DFT results

According to GGA-PBE, Sr$_2$GaVO$_6$ in Fm$\bar{3}$m, cubic has an E$_{form}$ of -2.5 eV per atom.

According to GGA-PBEsol, RuRhCo$_2$ in P2/m, monoclinic has an E$_{form}$ of 0.3 eV per atom.

According to SevenNet-0 (machine-learned potential), B-Ta$_2$O$_5$ in C2/c, monoclinic has an E$_{form}$ of -2.9 eV per atom. Experiment gives Ta2O5 (β) a formation enthalpy of -489 kcal/mol (powder, 298.15 K, combustion bomb calorimetry).

According to r²SCAN, Ba$_2$ZrTiO$_6$ in Pmm2, orthorhombic (remark: doubtful: it includes the strain energy of another functional's geometry) has an E$_{form}$ of -3.5 eV per atom.

At the GGA-PBE level, Al3BiO6 in R3, #146 shows an E$_{form}$ of -2.4 eV per atom.

According to r²SCAN, Fe$_4$CoPtNi$_4$ in Pm, monoclinic (remark: doubtful: it includes the strain energy of another functional's geometry) has an E$_{form}$ of -0.1 eV per atom.

At the rVV10 level, SnGe7O8 in Cm shows an E$_{form}$ of -1.3 eV per atom.

According to r²SCAN, Ag$_2$TaNbO$_6$ in R3, rhombohedral (remark: doubtful: it includes the strain energy of another functional's geometry) has an E$_{form}$ of -2.1 eV per atom.